Ge2As2Te5 in #164, ε_biax = +1.6% in the (0001) plane / GW (G0W0@PBEsol) (remark: doubtful: the step to a band edge, which was taken from another method's bands, may not hold here) / calculated minimum direct band gap 0.413 eV